Computed values

Task: estimate the r2SCAN result for Ru on the W site at the coincidence interface between tetragonal WSi₂(110) and Ti-terminated TiN(111) (one solute atom per 0.71 nm², with TiN strained 1.2% and 0.4% to fit a 4:9 surface-cell match at 0.2° rotation) (remark: not checked against measurements; an idealized interface, with no sites tried inside the TiN; the conductor would break within itself first).
Answer: ΔE_seg (substitutional site in bulk WSi₂ → TiN fracture surface, < 0 if bound) 1.03 eV